optB88-vdW//r²SCAN+rVV10 gives the reaction [C2H2N3]* + HfCp(NMe2)3 → NMe2* + [C2H2N3]Hf(C5H5)(NMe2)2 (HfCp(NMe2)3 = (cyclopentadienyl)tris(dimethylamido)hafnium) at a full inhibitor layer of 1,2,4-triazole (bound by triazole + NH2* → C2H2N3* + NH3; 3.4 per nm²) on amorphous Si3N4 with 4.3 NH2 and 4.3 NH per 100 Å² of surface (A = 1.16 nm² per cell) (remark: not checked against measurements; its edge-sharing tetrahedra may be unusually reactive; one patch of a glass that a learned potential made; the separated products may be too high; the slab has a lower form) an overall energy change of reaction from isolated reactants to isolated products of -0.82 eV. RPBE//rev-vdW-DF2 gives Ti(NH3)Cl4* → Ti(HCl)(NH2)Cl3* on N/Ti-terminated TiN(100) (remark: this method puts whole depositions too far uphill) an energy of reaction with all species adsorbed separately of 1.32 eV. RPBE//rev-vdW-DF2 predicts that the reaction Ru(Me-amd)* + H* → Ru* + HMe-amd* on Ru(10-11) (HMe-amd: N,N'-dimethylacetamidine, Me-amd: N,N'-dimethylacetamidinate) (remark: this method puts whole depositions too far uphill) has an energy of reaction with all species adsorbed separately of -0.09 eV. HSE06-D3(BJ)//r²SCAN+rVV10 gives the reaction Cl* + H* → HCl(g) (recombinative desorption) at neighbouring atoms of two dimers in one row (Si-Cl and Si-H) on otherwise clean pseudomorphic Si0.5Ge0.5(001)-2×1 on Si (−2.0% in-plane strain) (A = 2.36 nm² per surface cell) (remark: not checked against measurements; one random arrangement of the alloy) a reaction energy ΔEr to the isolated products of 2.56 eV, a surface reaction energy excluding product desorption of 2.12 eV and an E_des of the gaseous product of 0.44 eV. RPBE//r²SCAN+rVV10 predicts that the reaction Ru(C6H6)(chd) → Ru(chd)* + C6H6* (Ru(C6H6)(chd) = (benzene)(1,3-cyclohexadiene)ruthenium) on bare Co(0001) (0.84 nm² cell) (remark: not checked against measurements) has a ΔE_rxn (separated reactants → adsorbed products, surface annealed) of 0.22 eV. r²SCAN+rVV10//rev-vdW-DF2 predicts that the CHCHCHCHCH* + O* → CHCHCHCCH* + OH* step on the (111) surface of Cu (remark: not checked against measurements) has an energy of reaction with all species adsorbed separately of -0.08 eV. optB88-vdW//rev-vdW-DF2 predicts that the surface reaction NCCN_ads → CCN_ads + N_ads on single-crystal Ir(111) (remark: not checked against measurements) has an energy of reaction with all species adsorbed separately of -1.07 eV. optB88-vdW//rev-vdW-DF2 predicts that the surface reaction CH3N(CH2)CH2CN(CH3)CH3_ads → CH3N(CH)CH2CN(CH3)CH3_ads + H_ads on single-crystal Ni(111) (remark: not checked against measurements) has an energy of reaction with all species adsorbed separately of 0.15 eV.